Calculated properties

| Formula | Symmetry | Case | Theory | a [Å] | Unit-cell edge length b [Å] | c-axis lattice parameter [Å] | Volumetric mass density [g/cm^3] | ⟨d_NN⟩ [Å] | Shortest B–X distance (X in the first shell) [Å] |
|---|---|---|---|---|---|---|---|---|---|
| B4N2PSb | Cm | (100)-plane biaxial strain: -3% | r2SCAN+rVV10 | 13.74 | 2.583 | 5.187 | 4.241 | 1.621 | 1.407 |